With HSE06+D3, we obtain for Bi2 Sn1 Te4 in R-3m a calculated minimum direct band gap of 0.61 eV, a calculated band gap in the presence of spin-orbit coupling of 0.06 eV, a density ρ of 7.79 g/cm3 and a signed distance to the hull of all other phases (positive above) of 0 meV per atom. Measurements on it find a density of 7.49 g/cm³ (trigonal, calculated from lattice parameters).
With DFT-HSE06, we obtain for Bi1 O1 S1 in I4/mmm a calculated minimum direct band gap of 1.75 eV and a calculated band gap in the presence of spin-orbit coupling of 0.95 eV.
Calculations on inverse spinel Zn2SnO4 in Imma with DFT-HSE06 yield a calculated minimum direct band gap of 2.82 eV and a calculated band gap in the presence of spin-orbit coupling of 2.82 eV.
With DFT-HSE06, we obtain for Hf2 N4 Th1 in Cmcm a calculated minimum direct band gap of 0.91 eV and a calculated band gap in the presence of spin-orbit coupling of 0.42 eV.